DFT results

compound  symmetry  method  result
monoclinic As3Cd2I  C2/c, #15  r2SCAN+rVV10  first-order pressure coefficient of the electronic gap 17.4 meV/GPa; theoretical band gap volume deformation potential -0.77 eV; theoretical change in the smallest direct energy gap per unit volumetric strain -0.66 eV; bulk modulus 44.5 GPa
monoclinic C6H4Cl8N2P4  P21/c, #14  r2SCAN+rVV10  average Bader volume of C 10.6 Å^3; average Bader volume of H 6.1 Å^3; average Bader volume of P 15.7 Å^3; average Bader volume of N 13.3 Å^3; average Bader volume of Cl 31.6 Å^3
triclinic Co2Ni2Pt7  P-1, #2  r2SCAN meta-GGA  modulus of the Co atomic spin moment with SO coupling 2.21 μB; modulus of the Ni atomic spin moment with SO coupling 1.02 μB; modulus of the Pt atomic spin moment with SO coupling 0.33 μB; total spin magnetic moment with spin-orbit coupling 8.36 μB per formula unit
trigonal PtRh2Ru2  P-3m1, #164  r2SCAN meta-GGA  Ru-4d N(E_F) per eV per Ru atom 0.82; Rh-4d N(E_F) per eV per Rh atom 1.06; Pt-5d N(E_F) per eV per Pt atom 0.74
triclinic C24H22N4O6  P-1, #2  r2SCAN+rVV10  first-order pressure coefficient of the electronic gap -42.6 meV/GPa; theoretical band gap volume deformation potential 0.55 eV; theoretical change in the smallest direct energy gap per unit volumetric strain 0.43 eV; bulk modulus 12.8 GPa
triclinic Fe2Li6O7  P-1, #2  r2SCAN+U  average Bader volume of Li 3.0 Å^3; average Bader volume of Fe 7.0 Å^3; average Bader volume of O 14.7 Å^3
tetragonal Cr4MnV5  P4/mmm, #123  r2SCAN meta-GGA  V–Cr nearest-neighbor distance 2.54 Å; V–Mn nearest-neighbor distance 2.55 Å
orthorhombic CuRbS3Sc  Cmcm, #63  r2SCAN meta-GGA  cell volume per atom 23 Å³/atom
tetragonal CdGdSn2  P4/mmm, #123  r2SCAN meta-GGA  Fermi-level DOS including spin-orbit effects 0.37 per eV per atom
AuScS2  P2/c  r2SCAN meta-GGA  theoretical band gap 1.2 eV
rhombohedral IrRh  R-3m, #166  r2SCAN meta-GGA  mean imaginary part of the interband dielectric function from 800 to 2500 nm 62
monoclinic Ag2GaMg2  C2/m, #12  r2SCAN meta-GGA  ΔE_f -0.1 eV atom⁻¹
orthorhombic Ba3BiGe2  Pmc21, #26  HSE06 hybrid DFT  theoretical electronic band gap E_g with SOC included 0.00 eV
monoclinic C2H11N2O4P  P21/c, #14  r2SCAN+rVV10 shifted to the HSE06 gap  static refractive index n(0) 1.54; ε_∞ 2.37; index of refraction n for 589 nm light 1.55; birefringence Δn at long wavelengths 0.025; double refraction for 589 nm light 0.026; ν_d 81
Ag6ZnAl  P-6m2  r2SCAN meta-GGA  C_abs/V of a small sphere in water (400–700 nm) 26 μm²/μm³; C_abs/V of a small sphere in water (700–1350 nm) 1.2 μm²/μm³
tetragonal Ag2Ba2Mg  P4/mbm, #127  r2SCAN meta-GGA  per-atom electron population of the occupied Ba(5p) states 6.0; occupied Ba 5p band center relative to the Fermi level -14.25 eV; per-atom electron population of the occupied Ag(4d) states 9.9; occupied Ag 4d band center relative to the Fermi level -5.05 eV